Computed values

derived from AMSET without the carriers' screening of phonons (r2SCAN's bands fitted to HSE06's, with spin-orbit coupling), and from the phonons' Boltzmann equation (r2SCAN) run on half-Heusler TiPdSn [F-43m] finished: peak figure of merit with electrons at 600 K for the lattice scaled from 300 K = 0.436
a fit to the RPA's screening (on r2SCAN's bands) run on cadmium metastannate (CdSnO3) [Pnma] finished: inverse range of the screening = 1.44 Å⁻¹
r2SCAN+rVV10 run on CaSc2Te4 [C2/m] finished: bulk modulus = 35 GPa
r2SCAN run on Ti5Bi4 [I4/m] finished: net magnetic moment = 0.61 μB per atom
r2SCAN+rVV10 run on TbSBr [P21/c] finished: density = 5.82 g/cm³, energy above competing phases = -5 meV/atom [measured: density = 5.79 g/cm³ (monoclinic, X-ray density)]
HSE06 run on cubic antiperovskite Sr3BiN finished: net magnetic moment = 0.00 μB per atom
r2SCAN run on W3NiB3 [Cmcm] finished: volume = 10.3 Å³ per atom
r2SCAN+U run on Cr3Ta8O24 [P2/m] (remark: the magnetic order is undecided) finished: net magnetic moment = 0.08 μB per atom
r2SCAN+rVV10 run on SnS2O6F2 (10-2) surface [P21/c] finished: surface energy = 0.23 J/m²
r2SCAN run on InNb3O9 [P21] (remark: without LO-TO splitting) finished: highest zone-center phonon frequency = 958 cm⁻¹
r2SCANh run on Rb2TeS4 [C2/m] finished: calculated least direct gap = 2.47 eV, calculated band gap with spin-orbit coupling = 2.32 eV, density = 3.39 g/cm³, energy above competing phases = 23 meV/atom
r2SCAN run on Sr2CdWO6 [P21/c] finished: bulk modulus = 137 GPa
r2SCAN+D4 run on Nb2PtTe6 (40-3) surface [C2/m] finished: work function = 4.88 eV
Ziman's formula (on r2SCAN's electron-phonon coupling, with PBEsol's spin-orbit correction) run on Sc6OsSb2 [P-62m] finished: rise of the phonon-limited resistivity with temperature at 300 K in r2SCAN, with any correction for spin-orbit coupling = 0.350 % per K
r2SCAN, harmonic run on Ra2Si [Pnma] finished: lowest optical phonon at Γ (negative if imaginary) by r2SCAN = 30 cm⁻¹, highest phonon at Γ without the LO shift by r2SCAN = 201 cm⁻¹, lowest phonon among the waves that double the cell (negative if imaginary) by r2SCAN = 19 cm⁻¹, most imaginary phonon (negative, or 0 if there is none) by r2SCAN = 0 cm⁻¹, top of the phonon spectrum by r2SCAN = 209 cm⁻¹, mean phonon frequency by r2SCAN = 89 cm⁻¹
HSE06 run on SrMnS2 [Pnma] finished: calculated least direct gap = 3.26 eV
r2SCAN run on Ca2InPN4 (10-1) surface [P21] finished: surface energy = 0.83 J/m²
PBEsol run on Sr3AgZn [P21/m] finished: bulk modulus = 23 GPa
AMSET without the carriers' screening of phonons (r2SCAN's bands fitted to HSE06's, with spin-orbit coupling) run on Cu2GaAlSeS3 [P1] finished: mobility of holes at 600 K by AMSET = 16 cm²/(V s), peak power factor with holes at 600 K by AMSET = 17.1 μW/(cm K²), Seebeck coefficient with 10¹⁹ holes per cm³ at 600 K by AMSET = 448 μV/K, peak figure of merit with holes at 600 K for an assumed lattice = 0.58, mobility of holes at 600 K by AMSET along the second-best axis = 14 cm²/(V s), rate at which polar phonons scatter holes in the pure crystal at 600 K = 103.6 per ps
r2SCAN+rVV10 run on NaMn3Cl8 [C2/m] finished: density = 2.87 g/cm³, energy above competing phases = 21 meV/atom, cohesive energy = 3.46 eV/atom
Boltzmann equation in r2SCAN+rVV10 run on CdSbAs [C2] finished: share of the lattice thermal conductivity that is tunnelling between modes at 300 K by the Boltzmann equation in r2SCAN = 4.00 %, ratio of the best direction's lattice thermal conductivity to the worst's at 300 K by the Boltzmann equation in r2SCAN = 1.91, lattice thermal conductivity in its worst direction at 300 K by the Boltzmann equation in r2SCAN = 1.70 W/(m K), mean width of the phonons, as a share of their frequency, at 300 K by the Boltzmann equation in r2SCAN = 2.60 %, mean lattice thermal conductivity in r2SCAN with dispersion forces at 300 K = 2.22 W/(m K)
r2SCAN run on Zr3WN6 [Cmc21] finished: density = 7.20 g/cm³, cohesive energy = 6.80 eV/atom
r2SCAN+rVV10 run on Mg2Ga2Te2Se3 [P-3m1], (0001) surface finished: ionization potential = 5.26 eV
r2SCAN+U+rVV10 run on ilmenite-type zinc metatitanate finished: formation energy = -2.67 eV per atom [measured: formation enthalpy = -309.1 kcal/mol (298 K)]
G0W0 from r2SCAN (with r2SCAN's spin-orbit coupling added) run on In5Se5Cl [P21/m] finished: calculated least direct gap by G0W0 with spin-orbit coupling = 1.68 eV, calculated excess of the least direct gap over the band gap by G0W0 with spin-orbit coupling = 0.06 eV
r2SCAN+rVV10 run on BiRhS [P213] finished: calculated band gap = 0.61 eV
HSE06, of the electrons alone, at long wavelengths run on Ruddlesden-Popper barium orthostannate [I4/mmm] finished: birefringence = 0.025, refractive index = 1.951
r2SCAN+rVV10 run on Nd3Bi2Se [P-3m1] finished: density = 8.23 g/cm³, energy above competing phases = 15 meV/atom, states at Fermi level = 0.30 per eV per atom
r2SCAN run on Sc2TeS2 (013) surface [Fddd] finished: ionization potential = 5.40 eV
r2SCAN run on Cu2InAlS4 [I-4] finished: net magnetic moment = 0.00 μB per atom
r2SCAN+rVV10 run on Hf2Sb3Te (310) surface [Pnnm] finished: surface energy = 0.86 J/m²
r2SCAN run on NaMn2(PO4)(P2O7) [C2/c] finished: calculated band gap = 0.99 eV